With ωB97M-V//ωB97X-D3(BJ), we obtain for gas-phase elimination of the OH⁻ anion from Sc(OH)$_2$⁻ to leave Sc(OH) (remark: not checked against measurements; spin-contaminated) a D(0 K) of 3.98 eV.

With ωB97M-V//ωB97X-D3(BJ), we obtain for the gas-phase dissociation CoMe(CO)⁺ → CoMe⁺ + CO (remark: not checked against measurements) a D(0 K) of 1.09 eV.

With ωB97M-V//ωB97X-D3(BJ), we obtain for the dissociation of gaseous GaO(OH)⁺ into Ga(OH) and O⁺ (remark: not checked against measurements) a D(0 K) of 6.97 eV.

With ωB97M-V//ωB97X-D3(BJ), we obtain for the gas-phase dissociation GeH3(OtBu)⁻ → GeH3 + OtBu⁻ (remark: not checked against measurements; the ion is at best metastable) a D(0 K) of 1.26 eV.

Calculations on the gas-phase dissociation Ti(NMe2)(OH)3⁻ → Ti(NMe2)(OH)2⁻ + OH with ωB97M-V//ωB97X-D3(BJ) (remark: not checked against measurements; a ground state's spin is unsure) yield a D(0 K) of 4.91 eV.

With ωB97M-V//ωB97X-D3(BJ), we obtain for gas-phase fragmentation of the IrO$_2$Br$_2$⁻ anion to IrO$_2$Br⁻ and atomic bromine (remark: not checked against measurements; unsure, as CCSD(T) disagrees) a D(0 K) of 2.29 eV.

With ωB97M-V//ωB97X-D3(BJ), we obtain for the gas-phase dissociation InBr3(NHMe2)⁻ → InBr2(NHMe2)⁻ + Br (remark: not checked against measurements) a D(0 K) of 2.26 eV.

Calculations on the gas-phase dissociation MoO2(NEtMe)⁺ → MoO(NEtMe) + O⁺ with ωB97M-V//ωB97X-D3(BJ) (remark: not checked against measurements) yield a D(0 K) of 12.24 eV.

Calculations on the gas-phase dissociation AlH2(OMe)⁺ → AlH2 + OCH3⁺ (rearranged) with ωB97M-V//ωB97X-D3(BJ) (remark: not checked against measurements) yield a D(0 K) of 2.34 eV.

Calculations on gas-phase fragmentation of the RuF(CO)$_3$⁻ anion to Ru(CO)$_3$⁻ and atomic fluorine with ωB97M-V//ωB97X-D3(BJ) (remark: not checked against measurements; unsure, as CCSD(T) disagrees) yield a D(0 K) of 5.20 eV.

Calculations on the gas-phase reaction WO$_2$I$_2$⁻ → WO$_2$I + I⁻ with ωB97M-V//ωB97X-D3(BJ) (remark: not checked against measurements) yield a D(0 K) of 2.78 eV.

Calculations on the gas-phase dissociation SiMeI2⁻ → SiMeI⁻ + I with ωB97M-V//ωB97X-D3(BJ) (remark: not checked against measurements) yield a D(0 K) of 3.37 eV.

Calculations on the gas-phase reaction Ru(O)H$_2$⁻ → RuH$_2$ + O⁻ with ωB97M-V//ωB97X-D3(BJ) (remark: not checked against measurements; unsure, as CCSD(T) disagrees) yield a D(0 K) of 5.12 eV.

With ωB97M-V//ωB97X-D3(BJ), we obtain for the gas-phase reaction In(SiCl$_3$)Cl$_2$⁻ → In(SiCl$_3$)Cl + Cl⁻ (remark: not checked against measurements) a D(0 K) of 2.65 eV.

With ωB97M-V//ωB97X-D3(BJ), we obtain for the gas-phase dissociation AlMe(PH3)⁺ → Al(PH3) + CH3⁺ (remark: not checked against measurements) a D(0 K) of 5.96 eV.

Calculations on the fragmentation of gas-phase Rh(OH)$_2$⁺ to OH⁺ and neutral Rh(OH) with ωB97M-V//ωB97X-D3(BJ) (remark: not checked against measurements; a ground state's spin is unsure) yield a D(0 K) of 7.04 eV.

With ωB97M-V//ωB97X-D3(BJ), we obtain for the gas-phase dissociation GaF3(NHMe2)⁻ (in loosely held pieces) → GaF3⁻ + HNMe2 (remark: not checked against measurements) a D(0 K) of 0.37 eV.

Calculations on the gas-phase dissociation BH2(vinyl)⁺ → BH2 + C2H3⁺ with ωB97M-V//ωB97X-D3(BJ) (remark: not checked against measurements) yield a D(0 K) of 3.68 eV.

With ωB97M-V//ωB97X-D3(BJ), we obtain for the gas-phase dissociation CF3CH=CHCF3⁺ → CF3CHCHCF2 + F⁺ (parent molecule: (E)-1,1,1,4,4,4-hexafluoro-2-butene) (remark: not checked against measurements) a D(0 K) of 10.80 eV.

Calculations on the gas-phase dissociation SnH2(CO)⁺ → SnH2⁺ (as loosely held pieces) + CO with ωB97M-V//ωB97X-D3(BJ) (remark: not checked against measurements) yield a D(0 K) of -0.05 eV.

With ωB97M-V//ωB97X-D3(BJ), we obtain for the gas-phase dissociation SbHBr⁻ → SbH + Br⁻ (remark: not checked against measurements) a D(0 K) of 1.04 eV.

Calculations on the fragmentation of gaseous CN⁺ to N⁺ and neutral C (parent molecule: cyano radical) with ωB97M-V//ωB97X-D3(BJ) (remark: not checked against measurements) yield a D(0 K) of 8.15 eV.

Calculations on the gas-phase dissociation TaMeCl3⁻ → TaCl3 + CH3⁻ with ωB97M-V//ωB97X-D3(BJ) (remark: not checked against measurements; a ground state's spin is unsure; spin-contaminated) yield a D(0 K) of 4.21 eV.

With ωB97M-V//ωB97X-D3(BJ), we obtain for the gas-phase dissociation Mo(NtBu)2H⁻ → Mo(NtBu)H + NtBu⁻ (remark: not checked against measurements; the double hybrid and the other functionals disagree; a ground state's spin is unsure) a D(0 K) of 5.80 eV.